monoclinic NaTl2F4(1 1 -1) in C2/m was studied in r2SCAN+rVV10, where its E_surf equals 0.32 J/m². Within r2SCAN+rVV10, trigonal CaYCuI6(2-1-12) in P312 (remark: perhaps lowered by a distortion) is found to have an E_surf of 0.18 J/m². Within r2SCAN+rVV10, rhombohedral CsZr3TiN5(0001) in R3m (terminated at a different atomic plane) is found to have an E_surf of 1.38 J/m². The (100) surface of ThPtAuGe2 in I4mm was studied in r2SCAN+rVV10, where its E_surf equals 1.21 J/m². The (221) surface of Ba3InN in Pm-3m was studied in DFT-PBE, where its E_surf equals 0.27 J/m². Within DFT-PBE, orthorhombic Hg4AuTe5(0 1 0) in Imm2 is found to have an E_surf of 0.13 J/m². The (001) surface of LuUSi in P4/nmm was studied in DFT-r2SCAN, where its E_surf equals 1.09 J/m². Within DFT-PBE, tetragonal BaCo2Si2(0 0 1) in I4/mmm (different cut, spin-unpolarized) is found to have an E_surf of 0.97 J/m². Within DFT-r2SCAN, hexagonal BaAgGe(0001) in P6_3/mmc is found to have an E_surf of 0.81 J/m². cubic Y3InN(1 0 0) in Pm-3m was studied in DFT-PBE, where its E_surf equals 1.11 J/m². Within r2SCAN+rVV10, cubic Sr3Ir4Sn4(4 1 1) in I-43m is found to have an E_surf of 1.34 J/m². Within r2SCAN+rVV10, cubic RbPaO3(1 0 0) in Pm-3m is found to have an E_surf of 1.18 J/m². orthorhombic Sc2Ni2Pb(0 4 1) in Cmmm (nonmagnetic calculation) was studied in DFT-r2SCAN, where its E_surf equals 1.24 J/m². orthorhombic LaPtGe2(1 0 5) in Immm was studied in DFT-r2SCAN, where its E_surf equals 0.93 J/m². cubic OsAl12(1 1 0) in Im-3 (terminated at a different atomic plane) was studied in DFT-r2SCAN, where its E_surf equals 1.30 J/m². rhombohedral PbSnTe2(10-14) in R-3m was studied in r2SCAN+rVV10, where its E_surf equals 0.34 J/m².